DFT results

clean Cu(111) surface, reaction C6H9* + H2 → hexyne + H* at a full inhibitor layer of 3-hexyne (bound by hexyne → C6H9* + ½ H2; 2.7 per nm²), 1.48 nm² cell, gas at 10 Pa by transition-state theory on r2SCAN+rVV10 (remark: this method missed its lab check on layers' densities and losses) => E_A (Arrhenius) for volatile product desorption at 250 °C 1.70 eV, log₁₀ of the Arrhenius prefactor for desorption of the gaseous reaction product, in s⁻¹, at 250 °C 19.1, log10 k in s⁻¹ for the product desorption step at 250 °C 2.7
HfO₂(-111) (monoclinic, hydroxylated, 2.3 terminal OH nm⁻² + 2.3 bridging OH nm⁻²), surface Hf atom (bonded to 6 O, and to Br of the adsorbate; 2.0 Å below the adsorbate-free surface's top heavy atom) beside reacted HBr (split into Br (on Hf) and H (on O)), coverage 0.76 per nm² by PBEsol ΔSCF on r2SCAN+rVV10 geometries (remark: its lab check passed, but had no case like this; other products may be lower; less sure for a transition metal in a compound) => Hf 4f7/2 relative binding energy (substrate line set to zero) 0.13 eV
(110) silicon with HfO₂ over an interlayer of SiO₂, O atom (bonded to 2 Si at 1.61 to 1.62 Å with an angle of 138°; 0.4 Å into the amorphous HfO2 from the SiO2/HfO2 interface nearest the channel's lower face) in a stack by HSE06 (remark: one small model of the interface) => ground-state O partial charge from intrinsic atomic orbitals -0.92 e
the gas-phase ligand exchange Rh(acac)(cod) + Al(CH3)3 → Rh(CH3)(cod) + Al(acac)(CH3)2, acac: acetylacetonate, cod: 1,5-cyclooctadiene by ωB97X-D3(BJ) => S(products) − S(reactants) at 298 K and 1 bar 9.8 J/(mol K), ZPE correction to ΔH_rxn 0.4 kJ/mol
a Si vacancy near the interface of SiO2 on 4H-SiC(11-20), 6.8 Å into the 4H-SiC from interface 2, at a site bonded to 4 C by HISS (remark: one site in one model; one charge is only metastable; the same calculation in HSE06 missed its lab check) => thermodynamic charge-state transition energy (-3/-4) measured from the valence band top of 4H-SiC 3.72 eV
amorphous InGaZnO₄, In atom (bonded to 6 O and 1 H; to 6 O without the defect; 2.25 Å from the defect) at an O vacancy holding one H (charge +1; as H on metal; the missing O was bonded to 1 In, 1 Ga and 2 Zn; nearest metals Ga at 2.0 Å, Zn at 2.2 Å, Zn at 2.4 Å, In at 3.0 Å and Ga at 3.1 Å) by HSE06 on r2SCAN geometries (remark: such values missed their lab check, which had only other elements; a learned potential made the glass) => ¹¹⁵In quadrupolar coupling constant C_Q 155 MHz
(Sc_Ga)₂ complex at the 180° domain wall lying in the (21-30) plane of wurtzite GaN, an IDB* with a kink every 2½ cells, whose step moves those kinks, charge 0, defect at (0.333, 0.667, 0) and (-0.333, 0.333, -0.5) of the non-polar parent's cell, one defect per 87 Å² of wall by r2SCAN+rVV10 (remark: not checked against measurements) => defect binding energy at the domain wall, where positive values favour binding 0.230 eV, abs(ΔE) between the two domains 0.000 eV
surface reaction Al(CH₃CH(CH₂)CH₃)3(ads) + IrCl(CO)₃(ads) → Al(CH₃CH(CH₂)CH₃)3Cl(ads) + Ir(CO)₃(ads) on Al/Ir-terminated IrAl(110) by RPBE//rev-vdW-DF2 (remark: only an estimate, as no saddle converged) => energy barrier measured from the isolated adsorbed reactants 0.52 eV
GaN(0001) with every outermost Ga atom capped, 75% by OH and 25% by H₂O, butanethiol adsorbed, 1.05 nm² cell by transition-state theory on ωB97M-V//r2SCAN+rVV10 (remark: not checked against measurements; the polar slab has an unscreened field; the slab has a lower form) => k_B T² d ln k_des/dT for molecular desorption at 250 °C 0.50 eV, log10[k_des,mol (s⁻¹)] at 150 °C 11.4, log10[k_des,mol (s⁻¹)] at 250 °C 12.5
ZB gallium monoarsenide, point defect Cl(As), charge +2, no free-carrier scattering by HSE06 (partly with r2SCAN force constants) + T-matrix and Boltzmann transport (remark: the same calculation in r2SCAN missed its lab check on dopants that give free carriers; the defect's scattering is probably a little low; rough, as a distortion around the defect is nearly unstable) => lattice thermal conductivity (LTC) with 1 × 10^17 defects/cm^3 at room temperature 45.9 W/m-K, phononic thermal conductivity at room temperature with 1 × 10¹⁸ defects per cubic centimeter 44.1 W/m-K, lattice thermal conductivity at room temperature for a defect concentration of 1 × 10¹⁹ cm⁻³ 36.2 W/m-K, phononic thermal conductivity at room temperature with 1 × 10²⁰ defects per cubic centimeter 19.4 W/m-K, phononic thermal conductivity at room temperature with 1 × 10²¹ defects per cubic centimetre 6.64 W/m-K
gas-phase ligand-exchange reaction HfF₄ + Zn(C₂H₅)₂ → Hf(C₂H₅)F₃ + Zn(C₂H₅)F by collision-limit rate theory on ωB97M-V//ωB97X-D3(BJ) (remark: not checked against measurements; no saddle was found, and the real rate may be far lower) => upper bound on log10(k_∞/cm³ molecule⁻¹ s⁻¹) at 100 °C -22.4, upper bound on log10(k_∞/cm³ molecule⁻¹ s⁻¹) at 200 °C -19.5, upper bound on log10(k_∞/cm³ molecule⁻¹ s⁻¹) at 300 °C -17.5, upper bound on log10(k_∞/cm³ molecule⁻¹ s⁻¹) at 400 °C -16.2
substitutional Ge at the Ni site 1.4 Å below the Al-terminated NiAl(100) surface by RPBE on rescaled rev-vdW-DF2 geometries (remark: the same calculation in rev-vdW-DF2 missed its lab check on pure metals; metastable, as the impurity lies over 1 eV lower away from the site; reference state: run without spin, though it may be magnetic) => energy of segregation from the corresponding site 4.3 Å deep to this site (negative if favorable) -0.27 eV
a-In–Ga–Zn–O with cation ratio In:Ga:Zn = 4:2:3, O atom (bonded to 1 In, 1 Ga and 1 Zn; 3.22 Å from the defect) at an O vacancy holding one H (charge -1; as H on metal; the missing O was bonded to 1 In, 1 Ga and 1 Zn; nearest metals Ga at 1.4 Å, In at 1.8 Å, Zn at 2.2 Å, In at 3.2 Å and Zn at 3.3 Å) by HSE06 on r2SCAN geometries (remark: such values missed their lab check; a learned potential made the glass; it may ionize in a larger cell; metals trap two of the electrons, and in HSE06 such forms are almost never as stable as charge +1) => ¹⁷O quadrupolar coupling constant C_Q 3.51 MHz
free pair of neutral sulfur and scandium atoms, lowest electronic state found, relative to the separate atoms by scalar-relativistic MP2 (remark: not checked against measurements) => E_int at R = 0.15 Å 11586.5 eV, E_int at R = 0.2 Å 6646.3 eV, E_int at R = 0.25 Å 4243.2 eV, E_int at R = 0.3 Å 2888.7 eV, E_int at R = 0.35 Å 1976.6 eV, E_int at R = 0.4 Å 1395.0 eV
B31 nickel monosilicide, migration of the Al(Ni)–V(Ni) pair, path: the lowest for long-range travel along one line by r2SCAN (remark: a rival form or path lies close; not checked against measurements) => volume of migration, defined as +∂E_m/∂p 6.8 Å³, biaxial strain sensitivity of the activation energy for migration, (001) plane, tension positive -156 meV/%, strain sensitivity of the diffusion (migration) barrier, ∂E_m/∂ε, uniaxial stress along [100], tension positive -93 meV/%
amorphous In-Ga-Zn oxide (In:Ga:Zn = 2:1:2), O atom (neighbours Ga at 1.87 Å (which has 3 O), Zn at 2.06 Å (4 O), In at 2.17 Å (5 O), Zn at 2.24 Å (4 O); 3.23 Å from the defect) at an O vacancy (charge +1; the missing O was bonded to 2 Ga and 1 Zn; nearest metals Ga at 1.6 Å, Zn at 2.2 Å, Ga at 2.7 Å, Zn at 2.9 Å and Ga at 3.4 Å) by LAK on r2SCAN geometries (remark: not checked against measurements; a learned potential made the glass; this form is never the stable one in HSE06) => contact hyperfine parameter for O-17 -29.8 MHz, ¹⁷O hyperfine tensor eigenvalue closest to zero -20.1 MHz, principal ¹⁷O HFCC (middle in magnitude) -20.2 MHz, principal value of A(¹⁷O) with the largest magnitude -49.2 MHz
reaction CoCp2* → Co(cyclo[CCHCHCHCH])(Cp)* + H* on Co(0001) by harmonic transition-state theory on r2SCAN+rVV10//rev-vdW-DF2 (remark: the same calculation in rev-vdW-DF2 missed its lab check on barriers; it probably has a faster way to split) => log10 of the forward rate coefficient in s⁻¹ at 200 °C 10.3, log10 of the forward rate coefficient in s⁻¹ at 300 °C 10.6, log10 of the forward rate coefficient in s⁻¹ at 400 °C 10.9, log10 of the reactive sticking coefficient at 300 °C 0.0
beta-trisilicon tetranitride, (C(Si) + P(Si)) complex, charge +1, Cs symmetry, local vibrational mode: the 3rd highest of 5 by PBEsol at r2SCAN's lattice => harmonic frequency ω 1210 cm⁻¹
AlN in the flat-layer P6_3/mmc-type hexagonal structure (planarity imposed), with Ca on 4.17% and Si on 4.17% of cation sites, stress-free, one quasi-random Al44Ca2Si2N48 cell by HSE06 on r2SCAN+rVV10 geometries (remark: not checked against measurements) => relative energy with respect to the wurtzite phase 240.8 meV per formula unit
an isolated pair of neutral Cl and Ba atoms, lowest electronic state found, classical scattering by the repulsive part of the potential, Cl striking Ba at rest, by laboratory energy by scalar-relativistic r2SCAN (remark: not checked against measurements) => stopping cross section due to elastic nuclear collisions at 126 eV 201 eV Å², stopping cross section due to elastic nuclear collisions at 377 eV 356 eV Å², stopping cross section due to elastic nuclear collisions at 1258 eV 577 eV Å², stopping cross section due to elastic nuclear collisions at 3774 eV 837 eV Å²
gaseous WF5(OH), name: pentafluoro(hydroxo)tungsten by ωB97M-V//ωB97X-D3(BJ) => W 5d character of the excess-electron orbital in the relaxed anion 67 %, F 2p character of the excess-electron orbital in the relaxed anion 21 %, fraction of the relaxed anion's excess-electron orbital outside the occupied free-atom shells 6 %, rms radius of the anion orbital holding the extra electron after geometry relaxation 1.4 Å
thermal ALD of IrSi on Si-terminated IrSi(011) (axes b < a < c) from Ir(Me-amd)(CO)2, then Si3H8, doses: 10 Pa for 2 s then 100 Pa for 10 s, with 5 s purges, Me-amd: N,N'-dimethylacetamidinate by a mean-field microkinetic model on RPBE//rev-vdW-DF2 (worse than guessing on published processes) (remark: this model missed its lab check; growth from the precursor alone may be false; the precursor already loosens a ligand as it lands; the model has no sink for the precursor's carbon, so any that stays limits growth; unlimited, CVD-like growth from an endless supply of gas, off the film's composition, with solid C favoured) => net Ir growth per cycle at 300 °C 5.5 atoms/nm², net Si growth per cycle at 300 °C 0.60 atoms/nm², net Ir growth per cycle at 400 °C 27 atoms/nm², net Si growth per cycle at 400 °C 2.9 atoms/nm²
amorphous In-Ga-Zn oxide (In:Ga:Zn = 4:1:1), In atom (bonded to 5 O; 3.60 Å from the defect) at interstitial H (charge -1; as H on metal; nearest metals In at 1.8 Å, In at 2.5 Å, In at 2.9 Å, Zn at 3.3 Å and Zn at 3.5 Å) by HSE06 on r2SCAN geometries (remark: such values missed their lab check, which had only other elements; a learned potential made the glass; usually not the lowest form at this charge; includes a lasting rearrangement of the glass) => ¹¹⁵In quadrupolar coupling constant C_Q -296 MHz
the reaction CCHCHCHCCH2CH2CO* → CCHCHCHCCHCH2CO* + H* on Rh(211) by RPBE//rev-vdW-DF2 => activation energy from the adsorbed reactant 0.88 eV